Simulation summary

formula & case & functional & remark & result \\
\hline
amorphous In-Ga-Zn oxide (In:Ga:Zn = 1:1:2) & Zn atom (bonded to 4 O; 3.30 Å from the defect) at interstitial H (charge -1; as H on metal; nearest metals Ga at 1.6 Å, Zn at 2.1 Å, Zn at 3.0 Å, In at 3.2 Å and Zn at 3.3 Å) & HSE06 on r2SCAN geometries & such values missed their lab check; a learned potential made the glass; usually not the lowest form at this charge; includes a lasting rearrangement of the glass & QCC C_Q for Zn-67 13.1 MHz \\
amorphous In-Ga-Zn oxide (In:Ga:Zn = 1:3:6) & Zn atom (bonded to 5 O; 3.63 Å from the defect) at interstitial H (charge +1; as a hydroxyl; nearest metals Zn at 2.4 Å, Zn at 2.5 Å, Zn at 2.7 Å, Ga at 2.9 Å and In at 2.9 Å) & r²SCAN & such values missed their lab check; a learned potential made the glass & QCC C_Q for Zn-67 -15.5 MHz; asymmetry parameter η of the electric field gradient tensor 0.61 \\
InGaZnO4 (amorphous, low density, 4.75 g/cm³) & Zn atom (bonded to 4 O; 2.51 Å from the defect) at interstitial H (charge +1; as a hydroxyl; nearest metals Ga at 2.4 Å, Zn at 2.5 Å, Zn at 2.7 Å, Zn at 2.7 Å and Zn at 3.2 Å) & r²SCAN & such values missed their lab check; a learned potential made the glass & QCC C_Q for Zn-67 24.6 MHz; asymmetry parameter η of the electric field gradient tensor 0.24 \\
In-Ga-Zn oxide (amorphous, 1:3:2 metal atomic ratio) & Zn atom (bonded to 4 O at 1.94 to 2.02 Å), pristine structure from quench run 4 & LAK on r2SCAN geometries & such values missed their lab check; a learned potential made the glass; the sign means little, as η is near 1 & QCC C_Q for Zn-67 -14.3 MHz \\
amorphous indium-zinc oxide (1:1 In:Zn) & Zn atom (bonded to 4 O at 1.91 to 2.03 Å) (the 2nd highest in coupling of 3 such), pristine structure from quench run 1 & r2SCAN with semicore states & such values missed their lab check; a learned potential made the glass & QCC C_Q for Zn-67 11.3 MHz \\
In-Ga-Zn oxide (amorphous, 2:1:1 metal atomic ratio) & Zn atom (bonded to 4 O; 2.63 Å from the defect) at interstitial H (charge -1; as a hydroxyl; nearest metals Ga at 2.3 Å, Ga at 2.4 Å, Zn at 2.6 Å, Zn at 2.6 Å and Zn at 2.6 Å) & r²SCAN & such values missed their lab check; a learned potential made the glass; it may ionize in a larger cell; metals trap two of the electrons, and in HSE06 such forms are almost never as stable as charge +1 & QCC C_Q for Zn-67 -20.9 MHz; asymmetry parameter η of the electric field gradient tensor 0.78 \\
amorphous gallium-zinc oxide (1:5 Ga:Zn) & Zn atom (bonded to 4 O at 1.93 to 2.11 Å) (the lower in coupling of 2 such), pristine structure from quench run 1 & LAK on r2SCAN geometries & such values missed their lab check; a learned potential made the glass & QCC C_Q for Zn-67 -21.6 MHz \\
In-Ga-Zn oxide (amorphous, 2:1:2 metal atomic ratio) & Zn atom (neighbours O at 1.84, 1.93, 1.97 and 2.12 Å; nearest metal In at 2.85 Å; 3.42 Å from the defect) at interstitial H (charge +1; as a hydroxyl; nearest metals In at 2.5 Å, In at 2.7 Å, In at 2.8 Å, Zn at 2.8 Å and In at 2.9 Å) & LAK on r2SCAN geometries & such values missed their lab check; a learned potential made the glass; includes a lasting rearrangement of the glass; the sign means little, as η is near 1 & QCC C_Q for Zn-67 27.9 MHz; asymmetry parameter η of the electric field gradient tensor 0.92 \\
In-Ga-Zn oxide (amorphous, 2:2:1 metal atomic ratio) & Zn atom (bonded to 4 O at 1.90 to 2.18 Å), pristine structure from quench run 5 & r2SCAN with semicore states & such values missed their lab check; a learned potential made the glass & QCC C_Q for Zn-67 -21.2 MHz \\
In-Ga-Zn oxide (amorphous, 3:1:2 metal atomic ratio) & Zn atom (bonded to 6 O at 2.07 to 2.43 Å), pristine structure from quench run 6 & HSE06 on r2SCAN geometries & such values missed their lab check; a learned potential made the glass & QCC C_Q for Zn-67 15.8 MHz \\
In-Ga-Zn oxide (amorphous, 1:2:1 metal atomic ratio) & Zn atom (bonded to 4 O; 3.49 Å from the defect) at an O vacancy holding one H (charge -1; as H on metal; the missing O was bonded to 1 In, 1 Ga and 1 Zn; nearest metals In at 2.0 Å, Zn at 2.1 Å, Ga at 2.6 Å, Ga at 3.2 Å and Zn at 3.5 Å) & r²SCAN & such values missed their lab check; a learned potential made the glass; metals trap two of the electrons, and in HSE06 such forms are almost never as stable as charge +1; includes a lasting rearrangement of the glass & QCC C_Q for Zn-67 17.7 MHz; asymmetry parameter η of the electric field gradient tensor 0.76 \\
amorphous In-Ga-Zn oxide (In:Ga:Zn = 5:1:6) & Zn atom (bonded to 4 O at 1.91 to 2.22 Å), defect-free, quenched sample 1 & r2SCAN with semicore states & such values missed their lab check; a learned potential made the glass & QCC C_Q for Zn-67 28.0 MHz \\